Computed values

At the r2SCAN+U level, BiFeIrO6 in P-31c shows a resistivity–mean free path product along the worst axis of 180 ×10⁻¹⁶ Ω m² and a current spin polarization of -100 %. At the r²SCAN level, Y8Ca in I4/mmm, no. 139 shows a resistivity–mean free path product along the worst axis of 53.0 ×10⁻¹⁶ Ω m².